Computed values

When the reaction Si-OH + H2S → Si-SH + H2O of one molecule with one Si-OH bond in SiO2 (amorphous, Si:OH = 6:1, model formula Si36O75H6) (one 1.62 Å bond screened for low product energy, nearest neighbours 4 O for the attacked Si and 1 H plus 1 Si for the leaving O, whose bond angle is 118°) is calculated with r2SCAN+rVV10 (remark: this method missed its lab check on reaction energies; the glass is a bond-switching model), the E_products − E_reactants (free molecule and empty glass as reactants, byproduct removed to the gas phase) is 0.53 eV.
When the etch step (*N)2(*NH)Si(CF3) + HF(g) + H2O(g) → (*N)2SiF(CF3) + *NH2 + H2O(g) (HF breaking the Si-N back bond (to *NH), with H2O as the proton's relay) on (0001) surface of β-Si3N4 terminated by NH2 (6.0 nm⁻²) and NH (6.0 nm⁻²) (1.50 nm² surface cell) is calculated with HSE06-D3(BJ)//r2SCAN+rVV10 with a ωB97M-V cluster correction (remark: not checked against measurements; the path runs on past a lower adduct), the overall reaction energy (isolated reactants to isolated products) is 1.31 eV, the energy of reaction from infinitely separated reactants to surface-bound products prior to desorption is 0.94 eV and the desorption energy of the gas-phase product is 0.37 eV.
We ran rev-vdW-DF2 on r2SCAN+rVV10 geometries on the reaction La-O + H2S → La-SH + H-O of one molecule with one La-O bond in La2Si2O7 in non-crystalline form (one scissile bond of 2.41 Å picked for a low-energy TS, attacked La centre bearing 7 O, departing O bearing 1 Si and 2 La at 97° and 121° to the scissile bond) (remark: the same calculation in r2SCAN+rVV10 missed its lab check on reaction energies; a learned potential made the glass; other bonds change too; the search is unsure in glasses with a metal; the attacked bond doesn't fully break) and found that its energy of the product minus that of the free molecule plus the empty glass is -0.59 eV.
When the step Al(N(CH3)3)* → Al* + N(CH3)3* on the (110) face of RuAl, Al/Ru-terminated is calculated with optB88-vdW//rev-vdW-DF2 (remark: this method puts whole depositions too far uphill), the reaction energy for separately adsorbed reactants and products is 0.13 eV.
When cyclo[CH(SiI)CHCHCHCH]* → cyclo[CH(Si)CHCHCHCH]* + I* over Si-terminated HfSi(210) in the b < c < a axis setting is calculated with rev-vdW-DF2 (remark: not checked against measurements), the reaction energy for separately adsorbed reactants and products is 0.23 eV.
We ran RPBE//rev-vdW-DF2 on the reaction Zr(CH3O)(MeCp)2(CH3)* → Zr(MeCp)2(CH3)* + CH3O* on Al-terminated D023-ZrAl3(110) (remark: this method puts whole depositions too far uphill) and found that its reaction energy for separately adsorbed reactants and products is -0.53 eV.
When the elementary step cyclo[C(CH3)(SiI)CHCHCHCH]* → MeCp* + SiI* on ScSi(010) with mixed Sc/Si termination (cell axes ordered c < a < b) is calculated with RPBE//rev-vdW-DF2 (remark: not checked against measurements), the reaction energy for separately adsorbed reactants and products is -3.29 eV.
When the reaction CCHC* → CHC* + C* on Ir(211) precovered with 5.5 O per nm² (1.09 nm² cell) is calculated with RPBE//rev-vdW-DF2 (remark: not checked against measurements), the reaction energy for separately adsorbed reactants and products is -0.56 eV.